{"compound": "perovskite-type SrTiO₃ in which lanthanum replaces 2 of the strontium atoms and aluminum replaces 2 of the titanium atoms in 8 formula units", "system": "1 SQS cell, stress = 0", "method": "PBEsol", "remark": "not checked against measurements", "energy with respect to 0.75 SrTiO₃ + 0.25 LaAlO₃ in their perovskite phases [meV per formula unit]": 28.7}
{"compound": "amorphous InGaZnO4 (cooled at 3 K/ps)", "system": "In atom (bonded to 6 O; 3.23 Å from the defect) at an O vacancy holding one H (charge -1; as H on metal; the missing O was bonded to 1 In and 2 Ga; nearest metals Ga at 1.6 Å, In at 1.6 Å, Ga at 2.2 Å, In at 3.1 Å and Ga at 3.6 Å)", "method": "r2SCAN", "remark": "such values missed their lab check, which had only other elements; a learned potential made the glass; metals trap two of the electrons, and in HSE06 such forms are almost never as stable as charge +1", "C_Q (e²qQ/h) of ¹¹⁵In [MHz]": -259, "electric-field-gradient (EFG) asymmetry η": 0.86}
{"compound": "(100) surface of β-ZrF₄", "system": "reaction Zr(OiPr)2* + F* + iPrOH(g) → Zr(OiPr)3* + HF(g) at a top Zr atom (originally bonded to 6 F), in-plane supercell area: 1.54 nm2", "method": "RPBE//r2SCAN+rVV10", "remark": "not checked against measurements; a state may be metastable", "reaction energy of the ligand uptake step [eV]": 1.54}
{"compound": "S–Te pair (neutral atoms, isolated)", "system": "lowest-energy state found, zero impact parameter, as a function of c.m. collision energy", "method": "scalar-relativistic PBE0", "remark": "not checked against measurements", "classical turning point at 1000 eV [Å]": 0.580}
{"compound": "a-SiN:H with 20 at.% H (Si₄₄N₆₂H₂₆ model)", "system": "reaction Si-N + H2S → Si-SH + H-N of one molecule with one Si-N bond, at one 1.79 Å bond picked for a low transition state, with the attacked Si bonded to 1 H and 3 N, and the leaving N to 1 H and 2 Si at angles of 119° and 126° to the bond", "method": "transition-state theory on r2SCAN+rVV10", "remark": "not checked against measurements; the glass is a bond-switching model; may be several orders of magnitude too high; includes a lasting rearrangement of the glass; no tunnelling or back reaction", "log10 per-bond rate (s⁻¹, equilibrated with 1 bar of gas, 25 °C)": -3.0}
{"compound": "unsupported 6-cation-layer HfO₂ (001) slab cleaved from the monoclinic P21/c phase", "system": "after adsorption of 2 NH₃ per 26 Å² on each of the two surfaces", "method": "r2SCAN+rVV10", "remark": "not checked against measurements", "⟨M–NH₂⟩ bond length for surface NH₂ shared by 2 metal centers [Å]": 2.27, "Bader group charge averaged over surface NH₂ species with 2-fold cation coordination [e]": -0.62, "⟨dM–NH₃⟩ for 1-coordinate surface NH₃ [Å]": 2.43, "mean net Bader charge of NH₃ attached to 1 cation at the surface [e]": 0.04, "average bond length d_avg of surface O coordinated to 2 metal atoms [Å]": 2.04, "average Bader charge of 2-fold coordinated surface O [e]": -1.29}
{"compound": "In-site-doped InAs (F-43m) with 5.6×10²⁰ Mg atoms per cm³ (3.12% of that sublattice)", "system": "neutral dopant repeated periodically, cell clamped at the dopant-free r2SCAN+rVV10 lattice, SO coupling ignored", "method": "HSE06 on r2SCAN geometries", "remark": "not checked against measurements", "VBM shift upon doping, with host-core alignment [eV]": 0.044, "Bloch character retained by the valence band edge [%]": 99, "atom-projected weight of Mg at the valence band edge EV [%]": 0.2, "host-core-aligned shift of the conduction band minimum (CBM) with doping [eV]": 0.098, "spectral weight PKm(k) of the conduction band edge state [%]": 98, "Mg share of the CB edge [%]": 0.4}
{"compound": "clean Si(100)-p(2×2) surface with asymmetric dimers", "system": "C atom (bonded to 3 H and S) of intact adsorbed MeSH, 0.85 nm⁻² coverage", "method": "r2SCAN on r2SCAN+rVV10 geometries", "remark": "at best metastable, as a reacted form is lower; less sure, as electrons probably drifted into a level that the hole pulls down", "net Bader charge of the core-ionized carbon atom, core-hole charge included [e]": -1.14, "ΔN_Bader of the adsorbate (core-hole state minus ground state, overestimates charge transfer)": 0.36}